Relaxed structures from a DFT study of a free-standing (111) film of 5 cation layers cut from rhombohedral (R3) HfO2; indexed on a 5.1 × 5.1 × 5.1 Å cell, with 4 H2O taken up on each face per 44 Å² cell, faces named by its polarization as cut

They can include metastable forms, forms that only their symmetry keeps from distorting, and reference structures, such as a clean host or a free molecule. Many lattices were held, and may come from another functional. Learned potentials proposed many of the starting structures, and made any amorphous part.

A film (16 H, 20 Hf and 48 O atoms), relaxed in r2SCAN+rVV10:
84
Lattice="7.1319 0 0 3.5659 6.1764 0 0 0 34" pbc="T T F"
H 4.523 5.55 7.005
O 4.135 5.575 7.883
H 4.836 5.99 8.495
H 6.39 0.645 8.646
H 3.66 4.154 8.59
H 2.785 1.172 9.144
O 3.224 3.414 9.097
H 2.286 3.665 9.136
O 5.861 1.077 9.332
O 2.246 0.451 9.496
H 7.207 5.413 9.699
H 5.77 2.574 9.832
O 7.928 4.977 10.198
O 5.645 3.287 10.531
O 3.836 5.471 10.963
Hf 5.571 0.321 11.184
O 1.863 2.742 11.151
Hf 3.736 3.471 11.387
Hf 1.77 0.691 11.508
O 3.871 1.32 11.549
Hf 7.313 3.661 11.787
O 7.001 1.55 12.178
O 5.988 5.141 12.401
O 8.901 4.943 12.57
O 4.122 3.354 13.359
O 1.972 1.137 13.738
O 7.205 3.56 13.904
O 5.337 0.973 14.268
Hf 5.436 4.8 14.341
Hf 7.252 1.596 14.518
Hf 8.811 5.065 14.598
O 3.677 5.648 14.713
Hf 3.625 1.89 14.792
O 6.99 5.805 15.326
O 2.133 3.248 15.421
O 5.177 3.249 15.686
O 7.508 1.541 16.503
O 3.498 1.744 16.908
O 9.048 5.412 16.881
Hf 1.78 3.008 17.431
O 5.27 5.375 17.402
Hf 7.214 5.986 17.616
Hf 5.173 3.265 17.704
Hf 7.107 0.063 17.926
O 7.153 3.847 17.851
O 3.356 3.956 18.436
O 5.506 1.385 18.491
O 1.484 1.48 18.8
O 7.371 5.915 19.626
O 5.397 3.583 20.011
O 10.515 6.098 20.013
Hf 5.234 1.185 20.524
O 8.749 3.579 20.543
Hf 1.531 1.463 20.807
Hf 3.572 4.171 20.794
O 3.491 2.043 20.946
Hf 7.02 4.447 21.032
O 6.82 2.129 21.528
O 5.379 5.74 21.604
O 8.523 5.853 21.913
O 3.716 4.069 22.799
O 1.719 1.84 23.093
O 6.877 4.285 23.149
O 5.037 1.784 23.617
Hf 5.111 5.546 23.638
Hf 6.976 2.308 23.739
Hf 8.502 5.838 23.935
O 6.949 0.254 24.104
Hf 3.308 2.547 24.279
O 3.122 0.333 24.499
O 9.03 4.042 24.849
O 4.776 4.154 25.175
H 8.398 3.726 25.539
O 7.02 2.71 25.739
H 5.509 3.723 25.658
O 5.103 0.202 26.187
H 7.278 1.981 26.333
O 3.26 2.116 26.314
H 4.48 0.941 26.428
H 4.641 5.79 26.532
H 5.976 0.385 26.558
H 1.857 0.916 26.845
H 3.372 2.882 26.885
O 1 0.463 26.995

A film (16 H, 20 Hf and 48 O atoms), relaxed in r2SCAN+rVV10:
84
Lattice="7.1319 0 0 3.5659 6.1764 0 0 0 35.1" pbc="T T F"
H 4.54 5.517 7.011
O 4.148 5.544 7.887
H 4.846 5.962 8.5
H 6.4 0.62 8.65
H 3.671 4.125 8.597
O 3.234 3.387 9.107
H 2.791 1.151 9.15
H 2.297 3.643 9.15
O 5.872 1.052 9.336
O 2.252 0.431 9.504
H 7.221 5.388 9.706
H 5.789 2.546 9.836
O 7.941 4.952 10.206
O 5.662 3.259 10.535
O 3.845 5.445 10.972
Hf 5.584 0.297 11.19
O 1.879 2.723 11.169
Hf 3.757 3.444 11.393
Hf 1.782 0.669 11.516
O 3.883 1.294 11.555
Hf 7.326 3.64 11.797
O 7.014 1.526 12.186
O 5.992 5.113 12.404
O 8.899 4.931 12.586
O 4.129 3.332 13.368
O 1.986 1.109 13.747
O 7.209 3.536 13.913
O 5.35 0.957 14.288
Hf 5.447 4.779 14.349
Hf 7.27 1.574 14.53
Hf 8.821 5.046 14.613
O 3.687 5.626 14.724
Hf 3.637 1.871 14.804
O 6.999 5.783 15.338
O 2.133 3.222 15.431
O 5.176 3.236 15.7
O 7.513 1.519 16.517
O 3.506 1.723 16.92
O 9.057 5.389 16.894
Hf 1.787 2.985 17.444
O 5.279 5.354 17.416
Hf 7.222 5.964 17.629
Hf 5.179 3.243 17.718
Hf 7.117 0.043 17.94
O 7.159 3.824 17.863
O 3.362 3.936 18.449
O 5.512 1.361 18.507
O 1.494 1.456 18.812
O 7.375 5.891 19.64
O 5.398 3.56 20.026
O 10.533 6.08 20.028
Hf 5.239 1.164 20.54
O 8.75 3.547 20.544
Hf 1.534 1.431 20.823
Hf 3.567 4.148 20.8
O 3.495 2.015 20.965
Hf 7.025 4.42 21.044
O 6.826 2.107 21.545
O 5.394 5.716 21.636
O 8.551 5.812 21.911
O 3.709 4.049 22.803
O 1.716 1.82 23.11
O 6.911 4.262 23.16
O 5.05 1.73 23.588
Hf 5.122 5.515 23.673
Hf 6.976 2.285 23.761
Hf 8.518 5.793 23.93
O 6.965 0.23 24.141
Hf 3.333 2.515 24.259
O 3.143 0.306 24.513
O 9.058 4.009 24.867
O 4.8 4.043 25.102
H 8.406 3.702 25.54
H 5.51 3.698 25.675
O 7.023 2.704 25.763
O 5.162 0.171 26.198
O 3.326 2.111 26.326
H 6.076 0.388 26.423
H 4.576 0.943 26.415
H 7.33 2.09 26.455
H 3.458 2.931 26.814
H 2.006 1.187 26.902
O 1.144 0.778 27.186
H 1.282 0.485 28.089

A film (16 H, 20 Hf and 48 O atoms), relaxed in r2SCAN+rVV10:
84
Lattice="7.1319 0 0 3.5659 6.1764 0 0 0 33.1" pbc="T T F"
O 4.031 5.429 7.007
H 10.463 6.035 7.324
H 4.804 5.796 7.503
H 5.087 1.08 7.689
H 3.693 4.135 7.653
H 2.378 3.403 8.146
H 2.726 1.197 8.201
O 3.34 3.3 8.174
O 5.812 1.029 8.318
O 2.247 0.451 8.584
H 7.17 5.412 8.794
H 5.795 2.546 8.902
O 7.911 4.989 9.28
O 5.69 3.271 9.586
O 3.816 5.463 10.03
Hf 5.573 0.299 10.253
O 1.892 2.763 10.251
Hf 3.786 3.457 10.436
Hf 1.781 0.695 10.575
O 3.888 1.313 10.641
Hf 7.327 3.667 10.866
O 7.01 1.547 11.22
O 5.95 5.119 11.448
O 8.839 4.998 11.672
O 4.096 3.366 12.433
O 1.977 1.115 12.814
O 7.174 3.556 12.976
O 5.346 1.001 13.385
Hf 5.428 4.813 13.404
Hf 7.273 1.603 13.608
Hf 8.805 5.083 13.695
O 3.67 5.656 13.797
Hf 3.623 1.909 13.868
O 6.982 5.807 14.41
O 2.088 3.237 14.487
O 5.132 3.291 14.775
O 7.486 1.55 15.592
O 3.475 1.754 15.985
O 9.044 5.407 15.965
Hf 1.768 3.018 16.512
O 5.263 5.396 16.511
Hf 7.211 5.999 16.699
Hf 5.161 3.281 16.788
O 7.141 3.859 16.93
Hf 7.095 0.074 17.019
O 3.343 3.963 17.525
O 5.479 1.389 17.568
O 1.454 1.505 17.892
O 7.354 5.926 18.71
O 5.385 3.587 19.097
O 10.493 6.108 19.101
Hf 5.217 1.2 19.607
O 8.735 3.595 19.64
Hf 1.514 1.478 19.898
Hf 3.56 4.181 19.881
O 3.474 2.055 20.032
Hf 7.004 4.461 20.12
O 6.803 2.14 20.618
O 5.357 5.75 20.688
O 8.498 5.873 21.001
O 3.699 4.081 21.887
O 1.703 1.849 22.181
O 6.858 4.298 22.235
O 5.021 1.799 22.709
Hf 5.093 5.559 22.725
Hf 6.961 2.322 22.829
Hf 8.485 5.853 23.021
O 6.932 0.267 23.193
Hf 3.291 2.559 23.368
O 3.105 0.345 23.588
O 9.011 4.054 23.932
O 4.756 4.17 24.265
H 8.383 3.742 24.627
H 5.49 3.738 24.748
O 7.003 2.724 24.828
O 5.084 0.213 25.277
H 7.259 1.997 25.425
O 3.24 2.129 25.402
H 4.46 0.951 25.517
H 5.958 0.398 25.647
H 4.619 5.808 25.627
H 1.835 0.932 25.942
H 3.355 2.896 25.973
O 0.978 0.479 26.093
